Calculations on a molybdenum substitutional on vanadium in AlB2-type VB2 (P6/mmm) (1/8 substitution) with MS-B86bl yield a density of states N(E) averaged over approximately EF ± 0.4 eV of 0.373 states/eV per atom.
Calculations on W substituting for Cu in L12 AuCu3 (Pm-3m) (1 in 24) with r2SCAN meta-GGA yield a ΔE_sub of 2.42 eV.
With HSE06 hybrid DFT, we obtain for a (110) surface slab of Ba3Ga2 (thickness ~12 Å, Sr replacing the outermost Ba atoms) a work function φ of 2.44 eV.
With SCAN+rVV10, we obtain for a neutral vacant nitrogen site in NaSr4B3N6 (Im-3m) (pure-element reservoirs, 28-atom supercell) (remark: doubtful: it includes the strain energy of another functional's geometry) an E_f of 4.42 eV.
With r2SCAN meta-GGA, we obtain for a titanium substitutional on manganese in YMnB4 (Pbam) (1/8 substitution) (remark: doubtful: the cell isn't fully relaxed) a density of states N(E) averaged over approximately EF ± 0.4 eV of 0.227 states/eV per atom, a spin polarization around the Fermi energy of 9.56 %, a net spin magnetic moment per cell of 10.36 μB and a maximum local spin moment of 2.135 μB.
With r2SCAN+D4, we obtain for a two-dimensional (2D) nanosheet of SiBiTe3 an electron affinity χ of 3.78 eV.
With r2SCAN+D3(BJ)-ATM, we obtain for a two-dimensional (2D) nanosheet of NbMoS2Se2 (Cm) (1L) (remark: doubtful) a work function φ of 5.69 eV.
With AM05, we obtain for a phosphorus substitutional on sulfur (site 2 of 3) in K3HWOS4 (Pmn2_1) (1/16 substitution) a net spin magnetic moment per cell of 1 μB and a maximum local spin moment of 0.344 μB.
Calculations on a (1 0 0) slab of NaLaTiO4 (P4/nmm) (5.6-Å-thick slab) with MACE-MPA-0 (machine-learned potential) yield a surface energy per unit area of 0.92 J/m2.
Calculations on a two-dimensional (2D) nanosheet of Nb2CSe2 (P-3m1) (1L) with GAM yield a density of states N(E) averaged over approximately EF ± 0.2 eV of 0.197 states/eV per atom.
Calculations on the (110) surface of Mg4ZrAg5 (P4/mmm) (6.8 Å film) with GGA-PBEsol (remark: doubtful) yield a density of states N(E) averaged over approximately EF ± 0.2 eV of 0.499 states/eV per atom.
Calculations on SbS2 (C2/m) with TM (remark: doubtful: it includes the strain energy of another functional's geometry) yield a ΔHf of -0.30 eV atom⁻¹.
With GGA-PBEsol, we obtain for Hf2TaFe (Fmmm) (remark: doubtful: it relaxed to a cell whose proportions differ from the given one's by over 8%) a magnetic moment per atom of 0.14 μ_B/atom.
With r2SCAN+rVV10, we obtain for a (0 0 1) slab of Nb2Mo (I4/mmm) (14.6-Å-thick slab) a density of states N(E) averaged over approximately EF ± 0.2 eV of 0.909 states/eV per atom.
Calculations on a (11-20) slab of CoPd (P-6m2) (5.3-Å-thick slab) with HSE12s yield a magnetic moment per atom of 1.33 μ_B/atom.
Calculations on CrPd3Au (C2/c) with GGA-PBEsol (remark: not the ground state) yield a lattice parameter along the a axis of 4.761 Å, a cell length b of 13.83 Å, a c-axis lattice parameter of 4.753 Å, a mass per unit volume of 12.72 g cm⁻³, a mean NN distance of 2.732 Å and a cell angle beta (conventional cell) of 108.5 °.
With r2SCAN meta-GGA, we obtain for Cr4AgZnTe4Se4 (Imm2) an average distance from Se to its 4 nearest neighbors of 2.559 Å.
Calculations on the (001) surface of Ti4SnTe8 (F-43m) (11.2 Å film) with GGA-PBEsol yield a density of states N(E) averaged over approximately EF ± 0.2 eV of 0.585 states/eV per atom, a spin polarization around the Fermi energy of 38.46 % and a maximum local spin moment of 0.533 μB.
With r2SCAN meta-GGA, we obtain for a carbon substitutional on boron in Sr2Pt6BSb (R-3m) (1/4 substitution) (remark: doubtful) a density of states N(E) averaged over approximately EF ± 0.4 eV of 0.318 states/eV per atom.
Calculations on a (1 0 0) slab of TlHBr2 (I4/mcm) (11.0-Å-thick slab) with HSE06 hybrid DFT yield a valence band maximum below the vacuum level of 6.67 eV.
With r2SCAN meta-GGA, we obtain for a cadmium substitutional on copper in Pt2CuS4 (P2/m) (1/4 substitution) a ΔE_sub of 0.08 eV.
Calculations on a (1 0 0) slab of Cs2ZnSnTe4 (I-42m) (13.5-Å-thick slab) with DFT-LDA yield a calculated Eg of 1.14 eV.
Calculations on a nitrogen substitutional on oxygen (next to 1 Ge and 2 Zr) in Zr2TiGeO8 (Cmmm) (1/32 substitution) with DD-RSH-CAM yield a calculated largest energy gap near the Fermi level of 3.694 eV, a calculated energy of the lowest unoccupied state relative to the highest occupied state of 3.694 eV, a net spin magnetic moment per cell of 1 μB and a maximum local spin moment of 0.698 μB.
Calculations on Cs4RhO4 (C2/m) with HSE06 hybrid DFT yield a strong-absorption onset (α = 10 μm⁻¹) of 2.714 eV, a reflectivity at 589 nm of 13.05 %, a n(589 nm) of 2.131, an optical constant k at λ = 589 nm of 0.000, a n(193 nm) of 2.075 and an optical constant k at λ = 193 nm of 0.536.